{"compound": "LaI", "space_group": "P-6m2", "system": "face: (0 0 1)", "method": "DFT-r2SCAN", "mean surface energy of the equilibrium shape [J/m²]": 0.51, "flatness of the equilibrium shape": 1.2, "elongation of the equilibrium shape": 1, "sphericity of the equilibrium shape": 0.94, "formation energy of a 5 nm particle [eV per atom]": -1.084, "share of the equilibrium shape on {0001} [%]": 19}
{"compound": "Hg4Zr11N10", "space_group": "P-3m1", "method": "DFT-PBEsol", "mean surface energy of the equilibrium shape [J/m²]": 1.19, "share of the equilibrium shape on its main form of face [%]": 58, "flatness of the equilibrium shape": 2.61, "elongation of the equilibrium shape": 1, "formation energy of a 5 nm particle [eV per atom]": -1.413}
{"compound": "As5Ba2KMg2Mn3", "space_group": "P4/nmm", "method": "r2SCAN+rVV10", "mean surface energy of the equilibrium shape [J/m²]": 0.46, "share of the equilibrium shape on its main form of face [%]": 65, "flatness of the equilibrium shape": 3.99, "elongation of the equilibrium shape": 1, "sphericity of the equilibrium shape": 0.67, "formation energy of a 5 nm particle [eV per atom]": -0.845}
{"compound": "MnNiSi", "space_group": "Pnma", "method": "DFT-r2SCAN", "mean surface energy of the equilibrium shape [J/m²]": 1.90, "share of the equilibrium shape on its main form of face [%]": 33, "flatness of the equilibrium shape": 1.04, "elongation of the equilibrium shape": 1.01, "sphericity of the equilibrium shape": 0.95, "formation energy of a 5 nm particle [eV per atom]": -0.349}
{"compound": "strontium zinc nitride (Sr2ZnN2)", "space_group": "I4/mmm", "method": "r2SCAN+rVV10", "mean surface energy of the equilibrium shape [J/m²]": 0.81, "share of the equilibrium shape on its main form of face [%]": 55, "flatness of the equilibrium shape": 1, "elongation of the equilibrium shape": 1.31, "sphericity of the equilibrium shape": 0.84, "formation energy of a 5 nm particle [eV per atom]": -0.634}
{"compound": "cesium scandium selenide (CsScSe2)", "space_group": "R-3m", "method": "r2SCAN+rVV10", "mean surface energy of the equilibrium shape [J/m²]": 0.39, "share of the equilibrium shape on its main form of face [%]": 84, "flatness of the equilibrium shape": 1, "elongation of the equilibrium shape": 1.17, "sphericity of the equilibrium shape": 0.84, "formation energy of a 5 nm particle [eV per atom]": -1.766}
{"compound": "Ge3HfSb2TeZr2", "space_group": "P4/nmm", "method": "r2SCAN+rVV10", "mean surface energy of the equilibrium shape [J/m²]": 0.64, "share of the equilibrium shape on its main form of face [%]": 68, "flatness of the equilibrium shape": 4.28, "elongation of the equilibrium shape": 1, "sphericity of the equilibrium shape": 0.66, "formation energy of a 5 nm particle [eV per atom]": -0.562}
{"compound": "pyrochlore Dy2Hf2O7", "method": "DFT-r2SCAN", "remark": "with most of the surface rearranged", "mean surface energy of the equilibrium shape [J/m²]": 1.31, "share of the equilibrium shape on its main form of face [%]": 100, "flatness of the equilibrium shape": 1, "elongation of the equilibrium shape": 1, "sphericity of the equilibrium shape": 0.93, "formation energy of a 5 nm particle [eV per atom]": -3.716}
{"compound": "Ba3GeO5", "space_group": "P4/mmm", "method": "DFT-r2SCAN", "remark": "with most of the surface rearranged", "mean surface energy of the equilibrium shape [J/m²]": 0.54, "share of the equilibrium shape on its main form of face [%]": 51, "flatness of the equilibrium shape": 1.23, "elongation of the equilibrium shape": 1, "sphericity of the equilibrium shape": 0.85, "formation energy of a 5 nm particle [eV per atom]": -2.523}
{"compound": "intermetallic KBa5Sc4Sn4", "space_group": "P4/mmm", "method": "r2SCAN+rVV10", "mean surface energy of the equilibrium shape [J/m²]": 0.44, "share of the equilibrium shape on its main form of face [%]": 56, "flatness of the equilibrium shape": 2.66, "elongation of the equilibrium shape": 1, "sphericity of the equilibrium shape": 0.78, "formation energy of a 5 nm particle [eV per atom]": -0.433}
{"compound": "cesium magnesium aluminum fluoride (Cs4MgAl6F24)", "space_group": "R-3m", "method": "r2SCAN+rVV10", "remark": "with most of the surface rearranged", "mean surface energy of the equilibrium shape [J/m²]": 0.42, "share of the equilibrium shape on its main form of face [%]": 53, "flatness of the equilibrium shape": 2.14, "elongation of the equilibrium shape": 1, "sphericity of the equilibrium shape": 0.84, "formation energy of a 5 nm particle [eV per atom]": -3.698}
{"compound": "rubidium yttrium telluride (RbY5Te14)", "space_group": "P2_1/m", "method": "r2SCAN+rVV10", "mean surface energy of the equilibrium shape [J/m²]": 0.35, "share of the equilibrium shape on its main form of face [%]": 49, "flatness of the equilibrium shape": 2.23, "elongation of the equilibrium shape": 1.05, "sphericity of the equilibrium shape": 0.82, "formation energy of a 5 nm particle [eV per atom]": -1.071}
{"compound": "As2NiO4", "space_group": "P4_2/mbc", "method": "r2SCAN+U", "mean surface energy of the equilibrium shape [J/m²]": 0.44, "share of the equilibrium shape on its main form of face [%]": 52, "flatness of the equilibrium shape": 1, "elongation of the equilibrium shape": 1.84, "sphericity of the equilibrium shape": 0.86, "formation energy of a 5 nm particle [eV per atom]": -1.306}
{"compound": "AlFO3Ti", "space_group": "P4_2/m", "method": "DFT-r2SCAN", "mean surface energy of the equilibrium shape [J/m²]": 0.91, "share of the equilibrium shape on its main form of face [%]": 64, "flatness of the equilibrium shape": 1, "elongation of the equilibrium shape": 1.67, "sphericity of the equilibrium shape": 0.87, "formation energy of a 5 nm particle [eV per atom]": -3.303}
{"compound": "cesium magnesium sulfide (Cs2MgS3)", "space_group": "P-1", "method": "r2SCAN+rVV10", "mean surface energy of the equilibrium shape [J/m²]": 0.34, "share of the equilibrium shape on its main form of face [%]": 22, "flatness of the equilibrium shape": 1.12, "elongation of the equilibrium shape": 1.22, "sphericity of the equilibrium shape": 0.92, "formation energy of a 5 nm particle [eV per atom]": -1.226}
{"compound": "vanadium nickel boride (VNiB)", "space_group": "Pnma", "method": "DFT-r2SCAN", "mean surface energy of the equilibrium shape [J/m²]": 3.26, "share of the equilibrium shape on its main form of face [%]": 34, "flatness of the equilibrium shape": 1, "elongation of the equilibrium shape": 1.04, "sphericity of the equilibrium shape": 0.95, "formation energy of a 5 nm particle [eV per atom]": -0.340}
{"compound": "cesium bismuth hafnium nitride (CsBi6Hf15N12)", "space_group": "P-31m", "method": "DFT-PBEsol", "mean surface energy of the equilibrium shape [J/m²]": 0.44, "share of the equilibrium shape on its main form of face [%]": 73, "flatness of the equilibrium shape": 5.33, "elongation of the equilibrium shape": 1, "sphericity of the equilibrium shape": 0.58, "formation energy of a 5 nm particle [eV per atom]": -1.274}
{"compound": "Cl2La2O7Ta2", "space_group": "C2/m", "system": "face: (0 1 0)", "method": "DFT-r2SCAN", "mean surface energy of the equilibrium shape [J/m²]": 0.76, "share of the equilibrium shape on its main form of face [%]": 26, "flatness of the equilibrium shape": 1.07, "elongation of the equilibrium shape": 1.24, "sphericity of the equilibrium shape": 0.90, "formation energy of a 5 nm particle [eV per atom]": -3.219}
{"compound": "barium hafnium oxide (Ba3Hf2O7)", "space_group": "I4/mmm", "method": "DFT-r2SCAN", "mean surface energy of the equilibrium shape [J/m²]": 0.88, "share of the equilibrium shape on its main form of face [%]": 48, "flatness of the equilibrium shape": 1.79, "elongation of the equilibrium shape": 1, "sphericity of the equilibrium shape": 0.84, "formation energy of a 5 nm particle [eV per atom]": -3.396}
{"compound": "vanadium tungsten telluride (VWTe4)", "space_group": "Pmn2_1", "method": "r2SCAN+rVV10", "mean surface energy of the equilibrium shape [J/m²]": 0.42, "share of the equilibrium shape on its main form of face [%]": 54, "flatness of the equilibrium shape": 2.54, "elongation of the equilibrium shape": 1.08, "sphericity of the equilibrium shape": 0.79, "formation energy of a 5 nm particle [eV per atom]": -0.135}
{"compound": "lanthanum vanadium oxide (La6VO12)", "space_group": "R-3", "method": "DFT-r2SCAN", "remark": "with most of the surface rearranged", "mean surface energy of the equilibrium shape [J/m²]": 0.49, "share of the equilibrium shape on its main form of face [%]": 71, "flatness of the equilibrium shape": 1, "elongation of the equilibrium shape": 1.2, "sphericity of the equilibrium shape": 0.88, "formation energy of a 5 nm particle [eV per atom]": -3.282}
{"compound": "calcium lanthanum nitride (Ca2LaN2)", "space_group": "P-3m1", "method": "r2SCAN+rVV10", "mean surface energy of the equilibrium shape [J/m²]": 0.68, "flatness of the equilibrium shape": 1.46, "elongation of the equilibrium shape": 1, "formation energy of a 5 nm particle [eV per atom]": -1.044}
{"compound": "C18Ca3F2", "space_group": "P-62m", "method": "r2SCAN+rVV10", "mean surface energy of the equilibrium shape [J/m²]": 0.70, "flatness of the equilibrium shape": 5, "elongation of the equilibrium shape": 1, "formation energy of a 5 nm particle [eV per atom]": -0.461}
{"compound": "Li2ZnGeTe4", "space_group": "I-42m", "method": "r2SCAN+rVV10", "remark": "with most of the surface rearranged", "mean surface energy of the equilibrium shape [J/m²]": 0.40, "share of the equilibrium shape on its main form of face [%]": 57, "flatness of the equilibrium shape": 1, "elongation of the equilibrium shape": 1.1, "sphericity of the equilibrium shape": 0.94, "formation energy of a 5 nm particle [eV per atom]": -0.472}
{"compound": "defect chalcopyrite In2Te4Zn", "method": "DFT-PBEsol", "mean surface energy of the equilibrium shape [J/m²]": 0.39, "flatness of the equilibrium shape": 1, "elongation of the equilibrium shape": 1.04, "sphericity of the equilibrium shape": 0.92, "formation energy of a 5 nm particle [eV per atom]": -0.218}
{"compound": "SeSn2Te2", "space_group": "C2/m", "method": "r2SCAN+rVV10", "mean surface energy of the equilibrium shape [J/m²]": 0.32, "share of the equilibrium shape on its main form of face [%]": 28, "flatness of the equilibrium shape": 1.17, "elongation of the equilibrium shape": 1.21, "sphericity of the equilibrium shape": 0.91, "formation energy of a 5 nm particle [eV per atom]": -0.200}
{"compound": "CsDyRu4Ge2As2", "space_group": "P4/mmm", "method": "DFT-r2SCAN", "mean surface energy of the equilibrium shape [J/m²]": 0.68, "share of the equilibrium shape on its main form of face [%]": 66, "flatness of the equilibrium shape": 3.99, "elongation of the equilibrium shape": 1, "sphericity of the equilibrium shape": 0.69, "formation energy of a 5 nm particle [eV per atom]": -0.463}
{"compound": "CsTi24O6N21", "space_group": "Cm", "system": "face: (1 3 6)", "method": "DFT-r2SCAN", "mean surface energy of the equilibrium shape [J/m²]": 0.65, "share of the equilibrium shape on its main form of face [%]": 67, "flatness of the equilibrium shape": 3.98, "elongation of the equilibrium shape": 1.36, "sphericity of the equilibrium shape": 0.60, "formation energy of a 5 nm particle [eV per atom]": -2.074}
{"compound": "sodium scandium nitride (NaSc4N3)", "space_group": "R-3m", "method": "DFT-r2SCAN", "mean surface energy of the equilibrium shape [J/m²]": 0.93, "share of the equilibrium shape on its main form of face [%]": 53, "flatness of the equilibrium shape": 1.68, "elongation of the equilibrium shape": 1, "formation energy of a 5 nm particle [eV per atom]": -1.439}
{"compound": "cobalt nickel telluride (Co6Ni5Te2)", "space_group": "P4mm", "method": "DFT-r2SCAN", "mean surface energy of the equilibrium shape [J/m²]": 0.44, "share of the equilibrium shape on its main form of face [%]": 82, "flatness of the equilibrium shape": 8.21, "elongation of the equilibrium shape": 1}
{"compound": "As3CsPrRu4Si", "space_group": "P4mm", "method": "DFT-r2SCAN", "mean surface energy of the equilibrium shape [J/m²]": 0.69, "share of the equilibrium shape on its main form of face [%]": 64, "flatness of the equilibrium shape": 3.92, "elongation of the equilibrium shape": 1, "sphericity of the equilibrium shape": 0.69, "formation energy of a 5 nm particle [eV per atom]": -0.557}
{"compound": "Ti19N20", "space_group": "P4/mmm", "method": "DFT-r2SCAN", "mean surface energy of the equilibrium shape [J/m²]": 0.55, "share of the equilibrium shape on its main form of face [%]": 74, "flatness of the equilibrium shape": 5.68, "elongation of the equilibrium shape": 1, "sphericity of the equilibrium shape": 0.56, "formation energy of a 5 nm particle [eV per atom]": -1.790}